Calculated properties

At the r2SCAN+U level, orthorhombic BaLuCo4O7 in Pna21 shows a nearest-neighbour bond length d(Co–O) of 1.84 Å, a nearest-neighbour bond length d(Lu–O) of 2.19 Å and a nearest-neighbour bond length d(Ba–O) of 2.77 Å. At the r2SCAN level, Mn5Si in C2/m shows a shortest Mn–Mn bond length of 2.57 Å and a nearest-neighbour bond length d(Mn–Si) of 2.58 Å. At the r2SCAN level, Sr2Au15Sb2 in R-3m shows a shortest Au–Au bond length of 2.79 Å, a shortest Sb–Sb bond length of 2.87 Å and a nearest-neighbour bond length d(Sr–Au) of 3.30 Å. According to r2SCAN+rVV10, monoclinic C4H12CuN2O6 in C2/c has a nearest-neighbour bond length d(H–O) of 0.99 Å, a nearest-neighbour bond length d(N–H) of 1.02 Å, a nearest-neighbour bond length d(H–C) of 1.09 Å, a nearest-neighbour bond length d(C–O) of 1.26 Å and a nearest-neighbour bond length d(N–Cu) of 1.97 Å. At the r2SCAN level, monoclinic La8RuRhIr2 in P2/m shows a nearest-neighbour bond length d(La–Ru) of 2.83 Å, a nearest-neighbour bond length d(La–Ir) of 2.85 Å and a nearest-neighbour bond length d(La–Rh) of 2.88 Å. According to r2SCAN, monoclinic La10Al4Ge11 in C2/m has a shortest Ge–Ge bond length of 2.63 Å, a nearest-neighbour bond length d(Al–Ge) of 2.72 Å and a nearest-neighbour bond length d(La–Ge) of 3.13 Å. At the r2SCAN level, tetragonal Nd5Tl3 in I4/mcm shows a shortest Nd–Nd bond length of 3.15 Å, a shortest Tl–Tl bond length of 3.15 Å and a nearest-neighbour bond length d(Nd–Tl) of 3.25 Å. According to r2SCAN, hexagonal Pd6Ag2Ge in P-62m has a nearest-neighbour bond length d(Pd–Ge) of 2.51 Å and a nearest-neighbour bond length d(Pd–Ag) of 2.76 Å. According to r2SCAN, tetragonal ScCu5Ga2 in P4/mmm has a shortest Cu–Cu bond length of 2.52 Å, a nearest-neighbour bond length d(Cu–Ga) of 2.52 Å and a nearest-neighbour bond length d(Sc–Cu) of 2.67 Å. According to r2SCAN, CaRuPd2Ga4 in R-3m has a nearest-neighbour bond length d(Pd–Ga) of 2.55 Å, a nearest-neighbour bond length d(Ru–Ga) of 2.58 Å and a nearest-neighbour bond length d(Ca–Ga) of 3.09 Å. According to r2SCAN+U, orthorhombic Cs2PuCl5 in Pnma has a nearest-neighbour bond length d(Pu–Cl) of 2.66 Å and a nearest-neighbour bond length d(Cs–Cl) of 3.46 Å. At the r2SCAN+rVV10 level, monoclinic Ag3PtBr2Cl6 in C2/m shows a nearest-neighbour bond length d(Pt–Cl) of 2.33 Å and a nearest-neighbour bond length d(Ag–Br) of 2.63 Å. At the r2SCAN level, trigonal TlCr(SeO4)2 in P-3 shows a nearest-neighbour bond length d(Se–O) of 1.62 Å, a nearest-neighbour bond length d(Cr–O) of 1.97 Å and a nearest-neighbour bond length d(Tl–O) of 3.00 Å. According to r2SCAN+rVV10, rhombohedral HgPaCl2 in R-3m has a nearest-neighbour bond length d(Pa–Cl) of 2.80 Å and a shortest Hg–Hg bond length of 3.38 Å. According to r2SCAN, trigonal RbHgGaF6 in P312 has a nearest-neighbour bond length d(Ga–F) of 1.90 Å, a nearest-neighbour bond length d(Hg–F) of 2.31 Å and a nearest-neighbour bond length d(Rb–F) of 2.82 Å. At the r2SCAN level, orthorhombic Mn4AlGe in Pmc21 shows a nearest-neighbour bond length d(Mn–Al) of 2.58 Å and a nearest-neighbour bond length d(Mn–Ge) of 2.65 Å.